Simulation summary

Compound, Space group, System, Functional, Remark, Result
scheelite-type calcium molybdate, -, nitrogen substituting for oxygen, r2SCAN with HSE06 band edges, further charges may be stable, E(3+/1+) - E_VBM 1.49 eV; E_CBM - E(3+/1+) 3.40 eV; E(0/1-) - E_VBM 2.27 eV; E_CBM - E(0/1-) 2.62 eV
ordered Mg₀.₂Cd₀.₈S, R3m, "nitrogen substituting for sulfur, site 3a at 0 0 0.35", HSE06, -, E(2+/1+) - E_VBM 0.32 eV; E_CBM - E(2+/1+) 2.07 eV; E(1+/1-) - E_VBM 0.56 eV; E_CBM - E(1+/1-) 1.83 eV
Ba3Al(BO3)3, R-3, "O vacancy, site 18f at 0.04 0.14 0.38", r2SCAN with HSE06 band edges, -, E(2+/0) - E_VBM 3.91 eV; E_CBM - E(2+/0) 2.43 eV; E(0/1-) - E_VBM 5.63 eV; E_CBM - E(0/1-) 0.71 eV; E(1-/2-) - E_VBM 6.14 eV; E_CBM - E(1-/2-) 0.20 eV
Cu3PSe4, I-42m, N on Se's site, r2SCAN with HSE06 band edges, -, E(0/1-) - E_VBM 0.03 eV; E_CBM - E(0/1-) 0.92 eV
MgCoBO4, Pnma, interstitial Co, r2SCAN with HSE06 band edges, -, E(0/1-) - E_VBM 4.17 eV; E_CBM - E(0/1-) 0.24 eV
CuAlSeS, I2₁2₁2₁, nitrogen substituting for sulfur, DD-RSH-CAM, further charges may be stable, E(0/1-) - E_VBM 1.46 eV; E_CBM - E(0/1-) 1.89 eV
C₆H₄Ag₂N₈, Pna2₁, "silicon substituting for nitrogen, site 4a at 0.15 0.28 0.47", HSE06, -, E(1+/0) - E_VBM 0.88 eV; E_CBM - E(1+/0) 1.97 eV; E(0/1-) - E_VBM 2.26 eV; E_CBM - E(0/1-) 0.59 eV
m-hafnium oxide, -, magnesium–tungsten complex (Mg_Hf–W_Hf), r2SCAN, the host may rearrange around Mg_Hf–W_Hf(+2), E(2+/0) - E_VBM 0.05 eV
GaAl2Sb3, Cc, "Mg on Al's site, site 4a at 0.0 0.42 1.0", r2SCAN+rVV10 with HSE06 band edges, -, E(0/1-) - E_VBM 0.03 eV; E_CBM - E(0/1-) 1.56 eV
wurtzite GaSb, P63mc, O on Sb's site, r2SCAN+rVV10 with HSE06 band edges, further charges may be stable, E(1+/1-) - E_VBM 0.13 eV; E_CBM - E(1+/1-) 0.61 eV
Ca₅Si₂N₆, C2/m, "nitrogen on the silicon site, site 4i at 0.35 0 0.93", r2SCAN with HSE06 band edges, further charges may be stable, E(1+/1-) - E_VBM 1.61 eV; E_CBM - E(1+/1-) 2.11 eV; E(1-/3-) - E_VBM 2.48 eV; E_CBM - E(1-/3-) 1.24 eV
LuYO₂(O₂), Cm, "chlorine substituting for oxygen, site 2a at 0.59 0 0.78", DD-RSH-CAM, -, E(1+/0) - E_VBM 3.20 eV; E_CBM - E(1+/0) 4.22 eV; E(0/1-) - E_VBM 3.85 eV; E_CBM - E(0/1-) 3.56 eV
Ba2WO3F4, Cc, "O vacancy, site 4a at 0.06 0.41 0.18", DD-RSH-CAM, further charges may be stable, E(2+/1+) - E_VBM 4.57 eV; E_CBM - E(2+/1+) 2.83 eV; E(1+/0) - E_VBM 6.55 eV; E_CBM - E(1+/0) 0.85 eV
diamond cubic Si, Fd-3m, As on Si's site next to interstitial Cl, r2SCAN, -, E(2+/0) - E_VBM 0.24 eV
BaZnSnS₄, Fdd2, "tin on the zinc site, site 16b at 0.11 0.12 0.75", r2SCAN+rVV10 with HSE06 band edges, further charges may be stable, E(2+/1+) - E_VBM 1.49 eV; E_CBM - E(2+/1+) 1.93 eV; E(1+/0) - E_VBM 1.58 eV; E_CBM - E(1+/0) 1.83 eV
GaSe, P-6m2, "Sb on Se's site, site 2i at 2/3 1/3 0.15", HSE06, -, E(0/1-) - E_VBM 0.27 eV; E_CBM - E(0/1-) 1.58 eV